DFT results

NbN2F5 (No. 44) by r2SCAN+rVV10 -> vibrational contribution to the free energy at 50 K 64 meV atom⁻¹, vibrational contribution to the free energy at 100 K 59 meV atom⁻¹, vibrational contribution to the free energy at 200 K 41 meV atom⁻¹, vibrational contribution to the free energy at 298 K 14 meV atom⁻¹, vibrational contribution to the free energy at 600 K -108 meV atom⁻¹, vibrational contribution to the free energy at 1000 K -323 meV atom⁻¹
CrAsO4 (No. 62) by r2SCAN+U -> vibrational contribution to the free energy at 50 K 81 meV atom⁻¹, vibrational contribution to the free energy at 100 K 81 meV atom⁻¹, vibrational contribution to the free energy at 200 K 74 meV atom⁻¹, vibrational contribution to the free energy at 298 K 62 meV atom⁻¹, vibrational contribution to the free energy at 600 K -10 meV atom⁻¹, vibrational contribution to the free energy at 1000 K -159 meV atom⁻¹
Sn3Ti2O10 (No. 35) by r2SCAN meta-GGA -> vibrational contribution to the free energy at 50 K 71 meV atom⁻¹, vibrational contribution to the free energy at 100 K 70 meV atom⁻¹, vibrational contribution to the free energy at 200 K 63 meV atom⁻¹, vibrational contribution to the free energy at 298 K 48 meV atom⁻¹, vibrational contribution to the free energy at 600 K -30 meV atom⁻¹, vibrational contribution to the free energy at 1000 K -190 meV atom⁻¹
La3YS6 (R-3) by r2SCAN+rVV10 -> vibrational contribution to the free energy at 50 K 32 meV atom⁻¹, vibrational contribution to the free energy at 100 K 28 meV atom⁻¹, vibrational contribution to the free energy at 200 K 9 meV atom⁻¹, vibrational contribution to the free energy at 298 K -20 meV atom⁻¹, vibrational contribution to the free energy at 600 K -153 meV atom⁻¹, vibrational contribution to the free energy at 1000 K -389 meV atom⁻¹
MnCa2SbO6 (No. 2) by r2SCAN+U -> vibrational contribution to the free energy at 50 K 65 meV atom⁻¹, vibrational contribution to the free energy at 100 K 63 meV atom⁻¹, vibrational contribution to the free energy at 200 K 55 meV atom⁻¹, vibrational contribution to the free energy at 298 K 40 meV atom⁻¹, vibrational contribution to the free energy at 600 K -45 meV atom⁻¹, vibrational contribution to the free energy at 1000 K -213 meV atom⁻¹
Sr4BiSbO (I4mm) by r2SCAN+rVV10 -> vibrational contribution to the free energy at 50 K 23 meV atom⁻¹, vibrational contribution to the free energy at 100 K 16 meV atom⁻¹, vibrational contribution to the free energy at 200 K -10 meV atom⁻¹, vibrational contribution to the free energy at 298 K -48 meV atom⁻¹, vibrational contribution to the free energy at 600 K -207 meV atom⁻¹, vibrational contribution to the free energy at 1000 K -478 meV atom⁻¹
Cd2Sn2AsP3 (C2) by r2SCAN+rVV10 -> vibrational contribution to the free energy at 50 K 34 meV atom⁻¹, vibrational contribution to the free energy at 100 K 29 meV atom⁻¹, vibrational contribution to the free energy at 200 K 8 meV atom⁻¹, vibrational contribution to the free energy at 298 K -22 meV atom⁻¹, vibrational contribution to the free energy at 600 K -159 meV atom⁻¹, vibrational contribution to the free energy at 1000 K -399 meV atom⁻¹
GaNaCl4 (No. 19) by r2SCAN+rVV10 -> vibrational contribution to the free energy at 50 K 30 meV atom⁻¹, vibrational contribution to the free energy at 100 K 25 meV atom⁻¹, vibrational contribution to the free energy at 200 K 2 meV atom⁻¹, vibrational contribution to the free energy at 298 K -32 meV atom⁻¹, vibrational contribution to the free energy at 600 K -177 meV atom⁻¹, vibrational contribution to the free energy at 1000 K -428 meV atom⁻¹
monoclinic SiP2O7 by r2SCAN meta-GGA -> vibrational contribution to the free energy at 50 K 110 meV atom⁻¹, vibrational contribution to the free energy at 100 K 109 meV atom⁻¹, vibrational contribution to the free energy at 200 K 105 meV atom⁻¹, vibrational contribution to the free energy at 298 K 96 meV atom⁻¹, vibrational contribution to the free energy at 600 K 40 meV atom⁻¹, vibrational contribution to the free energy at 1000 K -83 meV atom⁻¹
FeBiBa2O6 (No. 225) by r2SCAN+U -> vibrational contribution to the free energy at 50 K 48 meV atom⁻¹, vibrational contribution to the free energy at 100 K 46 meV atom⁻¹, vibrational contribution to the free energy at 200 K 33 meV atom⁻¹, vibrational contribution to the free energy at 298 K 11 meV atom⁻¹, vibrational contribution to the free energy at 600 K -97 meV atom⁻¹, vibrational contribution to the free energy at 1000 K -297 meV atom⁻¹
Ga2SbP (No. 115) by r2SCAN+rVV10 -> vibrational contribution to the free energy at 50 K 35 meV atom⁻¹, vibrational contribution to the free energy at 100 K 31 meV atom⁻¹, vibrational contribution to the free energy at 200 K 14 meV atom⁻¹, vibrational contribution to the free energy at 298 K -15 meV atom⁻¹, vibrational contribution to the free energy at 600 K -143 meV atom⁻¹, vibrational contribution to the free energy at 1000 K -373 meV atom⁻¹
orthorhombic MnDyO3 by r2SCAN+U -> vibrational contribution to the free energy at 50 K 62 meV atom⁻¹, vibrational contribution to the free energy at 100 K 61 meV atom⁻¹, vibrational contribution to the free energy at 200 K 52 meV atom⁻¹, vibrational contribution to the free energy at 298 K 35 meV atom⁻¹, vibrational contribution to the free energy at 600 K -53 meV atom⁻¹, vibrational contribution to the free energy at 1000 K -227 meV atom⁻¹
AgCsPSe3 (No. 14) by r2SCAN+rVV10 -> vibrational contribution to the free energy at 50 K 26 meV atom⁻¹, vibrational contribution to the free energy at 100 K 18 meV atom⁻¹, vibrational contribution to the free energy at 200 K -10 meV atom⁻¹, vibrational contribution to the free energy at 298 K -49 meV atom⁻¹, vibrational contribution to the free energy at 600 K -211 meV atom⁻¹, vibrational contribution to the free energy at 1000 K -486 meV atom⁻¹
Ca3P2 (No. 12) by r2SCAN+rVV10 -> vibrational contribution to the free energy at 50 K 35 meV atom⁻¹, vibrational contribution to the free energy at 100 K 33 meV atom⁻¹, vibrational contribution to the free energy at 200 K 17 meV atom⁻¹, vibrational contribution to the free energy at 298 K -10 meV atom⁻¹, vibrational contribution to the free energy at 600 K -133 meV atom⁻¹, vibrational contribution to the free energy at 1000 K -355 meV atom⁻¹
MnGe2F6 (No. 14) by r2SCAN+U -> vibrational contribution to the free energy at 50 K 43 meV atom⁻¹, vibrational contribution to the free energy at 100 K 39 meV atom⁻¹, vibrational contribution to the free energy at 200 K 21 meV atom⁻¹, vibrational contribution to the free energy at 298 K -5 meV atom⁻¹, vibrational contribution to the free energy at 600 K -128 meV atom⁻¹, vibrational contribution to the free energy at 1000 K -349 meV atom⁻¹
MnSr3As3 (No. 62) by r2SCAN+rVV10 -> vibrational contribution to the free energy at 50 K 23 meV atom⁻¹, vibrational contribution to the free energy at 100 K 17 meV atom⁻¹, vibrational contribution to the free energy at 200 K -7 meV atom⁻¹, vibrational contribution to the free energy at 298 K -43 meV atom⁻¹, vibrational contribution to the free energy at 600 K -197 meV atom⁻¹, vibrational contribution to the free energy at 1000 K -460 meV atom⁻¹
Er2OS2 (No. 14) by r2SCAN meta-GGA -> vibrational contribution to the free energy at 50 K 42 meV atom⁻¹, vibrational contribution to the free energy at 100 K 39 meV atom⁻¹, vibrational contribution to the free energy at 200 K 24 meV atom⁻¹, vibrational contribution to the free energy at 298 K -1 meV atom⁻¹, vibrational contribution to the free energy at 600 K -117 meV atom⁻¹, vibrational contribution to the free energy at 1000 K -331 meV atom⁻¹
In3PS3 (No. 31) by r2SCAN+rVV10 -> vibrational contribution to the free energy at 50 K 35 meV atom⁻¹, vibrational contribution to the free energy at 100 K 30 meV atom⁻¹, vibrational contribution to the free energy at 200 K 10 meV atom⁻¹, vibrational contribution to the free energy at 298 K -20 meV atom⁻¹, vibrational contribution to the free energy at 600 K -154 meV atom⁻¹, vibrational contribution to the free energy at 1000 K -392 meV atom⁻¹
SnIn2ZnAs4 (No. 121) by r2SCAN+rVV10 -> vibrational contribution to the free energy at 50 K 27 meV atom⁻¹, vibrational contribution to the free energy at 100 K 22 meV atom⁻¹, vibrational contribution to the free energy at 200 K 0.0 meV atom⁻¹, vibrational contribution to the free energy at 298 K -34 meV atom⁻¹, vibrational contribution to the free energy at 600 K -179 meV atom⁻¹, vibrational contribution to the free energy at 1000 K -432 meV atom⁻¹
Ga6Ca5O14 (No. 36) by r2SCAN meta-GGA -> vibrational contribution to the free energy at 50 K 65 meV atom⁻¹, vibrational contribution to the free energy at 100 K 63 meV atom⁻¹, vibrational contribution to the free energy at 200 K 54 meV atom⁻¹, vibrational contribution to the free energy at 298 K 37 meV atom⁻¹, vibrational contribution to the free energy at 600 K -52 meV atom⁻¹, vibrational contribution to the free energy at 1000 K -226 meV atom⁻¹
TiAgF5 (No. 15) by r2SCAN meta-GGA -> vibrational contribution to the free energy at 50 K 47 meV atom⁻¹, vibrational contribution to the free energy at 100 K 42 meV atom⁻¹, vibrational contribution to the free energy at 200 K 24 meV atom⁻¹, vibrational contribution to the free energy at 298 K -3 meV atom⁻¹, vibrational contribution to the free energy at 600 K -126 meV atom⁻¹, vibrational contribution to the free energy at 1000 K -345 meV atom⁻¹
ceria (CeO2) (No. 225) by r2SCAN meta-GGA -> vibrational contribution to the free energy at 50 K 55 meV atom⁻¹, vibrational contribution to the free energy at 100 K 54 meV atom⁻¹, vibrational contribution to the free energy at 200 K 44 meV atom⁻¹, vibrational contribution to the free energy at 298 K 25 meV atom⁻¹, vibrational contribution to the free energy at 600 K -69 meV atom⁻¹, vibrational contribution to the free energy at 1000 K -252 meV atom⁻¹
A-type Y2O3 (No. 164) by r2SCAN meta-GGA -> vibrational contribution to the free energy at 50 K 58 meV atom⁻¹, vibrational contribution to the free energy at 100 K 57 meV atom⁻¹, vibrational contribution to the free energy at 200 K 47 meV atom⁻¹, vibrational contribution to the free energy at 298 K 29 meV atom⁻¹, vibrational contribution to the free energy at 600 K -63 meV atom⁻¹, vibrational contribution to the free energy at 1000 K -243 meV atom⁻¹
Cr5GaSe8 (No. 216) by r2SCAN meta-GGA -> vibrational contribution to the free energy at 50 K 32 meV atom⁻¹, vibrational contribution to the free energy at 100 K 29 meV atom⁻¹, vibrational contribution to the free energy at 200 K 11 meV atom⁻¹, vibrational contribution to the free energy at 298 K -17 meV atom⁻¹, vibrational contribution to the free energy at 600 K -148 meV atom⁻¹, vibrational contribution to the free energy at 1000 K -379 meV atom⁻¹
HfSrGe2O7 (No. 5) by r2SCAN meta-GGA -> vibrational contribution to the free energy at 50 K 70 meV atom⁻¹, vibrational contribution to the free energy at 100 K 68 meV atom⁻¹, vibrational contribution to the free energy at 200 K 58 meV atom⁻¹, vibrational contribution to the free energy at 298 K 40 meV atom⁻¹, vibrational contribution to the free energy at 600 K -49 meV atom⁻¹, vibrational contribution to the free energy at 1000 K -221 meV atom⁻¹
AlCdIO6 (No. 163) by r2SCAN meta-GGA -> vibrational contribution to the free energy at 50 K 78 meV atom⁻¹, vibrational contribution to the free energy at 100 K 76 meV atom⁻¹, vibrational contribution to the free energy at 200 K 69 meV atom⁻¹, vibrational contribution to the free energy at 298 K 55 meV atom⁻¹, vibrational contribution to the free energy at 600 K -21 meV atom⁻¹, vibrational contribution to the free energy at 1000 K -176 meV atom⁻¹
CoSr3ON2 (No. 123) by r2SCAN meta-GGA -> vibrational contribution to the free energy at 50 K 45 meV atom⁻¹, vibrational contribution to the free energy at 100 K 43 meV atom⁻¹, vibrational contribution to the free energy at 200 K 28 meV atom⁻¹, vibrational contribution to the free energy at 298 K 4 meV atom⁻¹, vibrational contribution to the free energy at 600 K -111 meV atom⁻¹, vibrational contribution to the free energy at 1000 K -320 meV atom⁻¹
VCrF6 (No. 148) by r2SCAN+U -> vibrational contribution to the free energy at 50 K 60 meV atom⁻¹, vibrational contribution to the free energy at 100 K 59 meV atom⁻¹, vibrational contribution to the free energy at 200 K 50 meV atom⁻¹, vibrational contribution to the free energy at 298 K 33 meV atom⁻¹, vibrational contribution to the free energy at 600 K -56 meV atom⁻¹, vibrational contribution to the free energy at 1000 K -231 meV atom⁻¹
Mn2Te3O8 (No. 15) by r2SCAN+U -> vibrational contribution to the free energy at 50 K 60 meV atom⁻¹, vibrational contribution to the free energy at 100 K 57 meV atom⁻¹, vibrational contribution to the free energy at 200 K 45 meV atom⁻¹, vibrational contribution to the free energy at 298 K 25 meV atom⁻¹, vibrational contribution to the free energy at 600 K -74 meV atom⁻¹, vibrational contribution to the free energy at 1000 K -262 meV atom⁻¹
MgBa2Si2O7 (No. 113) by r2SCAN meta-GGA -> vibrational contribution to the free energy at 50 K 77 meV atom⁻¹, vibrational contribution to the free energy at 100 K 75 meV atom⁻¹, vibrational contribution to the free energy at 200 K 65 meV atom⁻¹, vibrational contribution to the free energy at 298 K 49 meV atom⁻¹, vibrational contribution to the free energy at 600 K -37 meV atom⁻¹, vibrational contribution to the free energy at 1000 K -203 meV atom⁻¹
Sn3GaHf5 (No. 193) by r2SCAN meta-GGA -> vibrational contribution to the free energy at 50 K 24 meV atom⁻¹, vibrational contribution to the free energy at 100 K 18 meV atom⁻¹, vibrational contribution to the free energy at 200 K -5 meV atom⁻¹, vibrational contribution to the free energy at 298 K -40 meV atom⁻¹, vibrational contribution to the free energy at 600 K -192 meV atom⁻¹, vibrational contribution to the free energy at 1000 K -453 meV atom⁻¹
AlSrB3O7 (No. 67) by r2SCAN meta-GGA -> vibrational contribution to the free energy at 50 K 110 meV atom⁻¹, vibrational contribution to the free energy at 100 K 110 meV atom⁻¹, vibrational contribution to the free energy at 200 K 106 meV atom⁻¹, vibrational contribution to the free energy at 298 K 98 meV atom⁻¹, vibrational contribution to the free energy at 600 K 44 meV atom⁻¹, vibrational contribution to the free energy at 1000 K -75 meV atom⁻¹